First-principles data

LaCu$_2$ (space group I4$_1$/amd), (110) slab, 12.7 Å thick by SG4 (remark: doubtful: it includes the strain energy of another functional's geometry) → surface energy 1.10 J/m²
MgScPt (space group Pnma), (001) surface, 16.5 Å film by PET-MAD-S 1.6 (machine-learned potential) → surface energy 1.30 J/m²
Na$_3$H$_2$I, (100)-oriented film, ≈9-Å-thick layer with the outermost Na substituted by K, indices in the ordered crystal's lattice basis by PBEsol → height between the outermost atoms 7.421 Å, distance from a replaced site to the nearest atom of the rest of the film 2.643 Å
TiCoCuAl (space group F$\bar{4}$3m), substitutional nickel on the copper site, 1 of 8 replaced by MACE-MPA-0 (machine-learned potential) → substitution energy -0.73 eV
Sc$_5$ZrAu$_4$ (space group P4/mmm), (101) slab, 9.8 Å thick by LDA → density of states within about 0.2 eV of the Fermi level 1.225 states/eV per atom
Ag$_3$Bi$_3$ZrS$_8$ (space group R$\bar{3}$m), neutral antisite silver on the sulfur sublattice (5-fold site), supercell size: 30 atoms, reference: pure elements by HSE06 (remark: doubtful: it includes the strain energy of another functional's geometry) → formation energy 2.58 eV
Cd$_2$In$_2$O$_5$ (space group R3m), neutral interstitial cadmium, supercell size: 36 atoms, reference: pure elements by r2SCAN (remark: doubtful) → formation energy 2.30 eV
MgPb$_3$S$_2$Se$_2$ (space group R$\bar{3}$m), (10$\bar{1}$0) slab, 5.9 Å thick by r2SCAN → calculated band gap 1.12 eV
H-phase Ti$_2$AlN by PET-OMat-S (machine-learned potential) → volume 13.3 Å³ per atom
CdZn4Te5 (space group I-4), (100) surface, 19.4 Å film by PBEsol → calculated band gap 1.14 eV
KH3Cu2P2O8F2 (space group C2/m), neutral H vacancy (2-fold site), 36-atom cell by r2SCAN+D3(BJ)-ATM → net spin moment of the cell 5 μB, largest spin moment on one atom 0.842 μB
MgPd$_2$Cu (space group P4/mmm) by HISS → density of states within about 0.4 eV of the Fermi level 0.164 states/eV per atom